Compound & Symmetry & System & Theory & E_surf [J m-2] \\
\hline
C₄F₁₂S₂ & P2₁/c & (001) face & r2SCAN+rVV10 & 0.12 \\
HfNb₃ intermetallic & Immm & (013) face & DFT (r2SCAN) & 2.09 \\